Computed values

Au₅Zn₄Ge (P4/mmm) by PBEsol -> formation enthalpy -0.15 eV atom⁻¹
Pt3Al4 (R-3m) by r2SCAN -> DOS near E_F (about ±0.2 eV) 0.350 states/eV per atom
Heusler Co₂FeGe (Fm-3m) by LDA -> DOS near E_F (about ±0.2 eV) 1.423 states/eV per atom, average Fermi velocity 1.893 10⁵ m/s, spin polarization near E_F -71.47 %, Hill-averaged shear modulus G_H 40.67 GPa, Young's modulus (Voigt–Reuss–Hill average) 115.2 GPa, second-order elastic constant C11 233.4 GPa
Na₃Ba₃Sb₂Bi (P-62m), external pressure of 3 GPa by WC -> computed electronic band gap 0.53 eV
CoNi5 (P-62m) by PBEsol -> theoretical density 9.370 g/cm3, average nearest-neighbor distance ⟨d_NN⟩ 2.447 Å, lattice constant a 4.244 Å, lattice parameter c 4.004 Å, Co-site bond length averaged over the 12 nearest neighbours 2.450 Å
MgTiN₂ (I-42d) by MS1 -> formation enthalpy -1.29 eV atom⁻¹
Na2IrF6 (P-31m), at 15 GPa by LDA (remark: doubtful: it relaxed to a cell whose proportions differ from the given one's by over 8%) -> computed electronic band gap 0.00 eV
perovskite BiInO₃ (Pna2₁), (100) biaxial strain, ε = +0.75% by PET-MAD-S 1.6 (machine-learned potential) -> strain energy per atom 0.643 meV per atom, direction-averaged in-plane stress σ_ip (positive for tension) 0.964 GPa
Sr₃Al₃Si₂NbO₁₄ (P321) by PBEsol -> volume per atom 12.7 Å^3/atom
HgBe₂S₂Te (P3m1) by PBEsol -> DOS near E_F (about ±0.4 eV) 0.254 states/eV per atom
VCo4Al3 (P4/mmm) by HISS (remark: doubtful: the cell isn't fully relaxed) -> magnetic moment per atom 0.65 Bohr magnetons per atom
InB3AsSb3 (Amm2) by LDA -> formation enthalpy 0.39 eV atom⁻¹